DFT results

compound & space group & system & method & remark & result \\
\hline
Al$_{2}$Zn$_{3}$Cu$_{4}$ & P$\bar{3}$m1 & - & r2SCAN+rVV10 & doubtful: it includes the strain energy of another functional's geometry & ΔH$_{f}$ -0.1 eV/atom \\
Sr$_{3}$Bi$_{2}$ (tristrontium dibismuthide) & R$\bar{3}$ & tellurium at the bismuth position ($\mathrm{Te_{Bi}}$), x_Te = 16.7% & optB88-vdW & doubtful & total magnetization of the cell 0.000 μB; max. atomic spin moment m$_{s}$ 0.000 μB \\
Au$_{4}$Ti & I4/m & - & HSE & doubtful: it includes the strain energy of another functional's geometry & ΔH$_{f}$ -0.3 eV/atom \\
Hf5In & P4/mmm & neutral He interstitial, 24-atom cell, In-rich & GGA-PBEsol & - & ΔE$_{f}$ 2.4 eV \\
AlTi$_{4}$N$_{3}$ & P6$_{3}$/mmc & chromium at the aluminum position ($\mathrm{Cr_{Al}}$), x_Cr = 25% & r²SCAN & doubtful: the moment doesn't fit the electron count, so bands are partly filled on this k-mesh & total magnetization of the cell 3.291 μB; max. atomic spin moment m$_{s}$ 3.204 μB \\
W$_{4}$S$_{6}$TeSe & Pm & - & MACE-MPA-0+D3(BJ) (machine-learned potential) & - & polycrystalline shear modulus in the Voigt-Reuss-Hill approximation 29.96 GPa; polycrystalline Young's modulus (Hill) 78.00 GPa; highest Γ-point phonon frequency of the simulation cell 424.2 1/cm; enthalpy of mixing ΔH$_{mix}$ from the P2/m end members W$_{2}$S$_{3}$Se and W$_{2}$S$_{3}$Te 2.320 meV per atom; Poisson's ratio (Hill) 0.302 \\
Cu$_{3}$Ag & P4/nmm & - & PET-OMAD-S (machine-learned potential) & - & bulk modulus K 141 GPa \\
Si$_{2}$CGe (010) surface & C2/m & 3.5 Å slab & HSE & doubtful: it includes the strain energy of another functional's geometry & specific surface energy 0.7 J m⁻² \\
InSiTe3 & P-31m & - & vdW-DF2 & - & average volume per atom 36 Å³/atom \\
SrBaTe$_{2}$ (110) surface & P4/mmm & 13.6 Å slab & r²SCAN & - & specific surface energy 0.3 J m⁻² \\
Zn$_{3}$MgS$_{3}$Se (11$\bar{2}$0) surface & P3m1 & 9.7 Å slab & LDA & doubtful: it includes the strain energy of another functional's geometry & specific surface energy 0.6 J m⁻² \\
KNaMg2P2 & P4mm & Te substituting for P (site 2 of 2), 1 in 8 & TPSSh & doubtful: the cells may be in different spin or electronic states, so their differences needn't come from the stated change & calculated largest gap near E$_{F}$ 1.721 eV \\
Mo$_{3}$VTa$_{2}$ (110) surface & P4/mmm & 8.9 Å slab & r²SCAN & - & work function 4.6 eV \\
Sn$_{4}$CuTi & P4/mcc & - & MACE-MPA-0 (machine-learned potential) & - & polycrystalline shear modulus in the Voigt-Reuss-Hill approximation 14.03 GPa; polycrystalline Young's modulus (Hill) 39.46 GPa; C11 112.2 GPa; C12 50.14 GPa; C13 52.41 GPa; C33 95.21 GPa \\
ScS & P63/mmc & (11-20) surface, 5.4 Å film & HSE & - & electronic DOS in a window of about ±0.4 eV centered on the Fermi energy 0.364 states/eV per atom \\
Ti4CuZn & P4/mmm & (110) surface, 4.1 Å film & optPBE-vdW & - & electronic DOS in a window of about ±0.2 eV centered on the Fermi energy 1.544 states/eV per atom \\
Ga$_{4}$In$_{7}$Sr$_{3}$ & P$\bar{1}$ & - & MS1 & - & electronic DOS in a window of about ±0.4 eV centered on the Fermi energy 0.349 states/eV per atom \\
LuFrSe$_{2}$ (11$\bar{2}$0) surface & R$\bar{3}$m & 4.1 Å slab & HSE12s & - & calculated VBM–CBM gap 3.3 eV \\
GaRu$_{2}$V$_{2}$ (110) surface & Cmcm & 11.9 Å slab & GGA-PBEsol & - & specific surface energy 3.0 J m⁻² \\
Sn$_{2}$Hg$_{2}$Ag$_{4}$SOTe$_{6}$ & Cm & - & GGA-PBEsol & - & ΔH$_{f}$ -0.1 eV/atom \\
AuPt$_{2}$Sr$_{6}$ (10$\bar{1}$0) surface & P$\bar{3}$1m & 12.9 Å slab & r²SCAN & - & work function 2.7 eV \\
In$_{4}$Cu$_{4}$Pb$_{5}$Mg & C2/m & - & PET-OMat-S (machine-learned potential) & - & average volume per atom 24 Å³/atom \\
FeCoPt2 & I4/mmm & - & GGA-PBEsol & - & lowest zone-center optical phonon frequency (negative if imaginary) 99.55 1/cm \\
NbHfAlO$_{6}$ & P4$_{2}$nm & - & LDA & - & directional harmonic mean hole mass ⟨1/m$_{h}$*⟩⁻¹ 1.917 m_e \\